DFT results

[r2SCAN on HSE06 geometries] theta-Al2O3, Mg substitutional on Al (Mg_Al), charge 0, spin 1/2, on the Al site with 6 O at a mean 1.93 Å, about C1 symmetry, nucleus: O with 3 Al at 1.76 to 1.90 Å, 2.94 Å from the atom with the most spin (remark: HSE06, which gave the structure, may spread the hole too far): CQ(¹⁷O) = 2.03 MHz, N↑ − N↓ in the atom's Voronoi cell = 0.051 electrons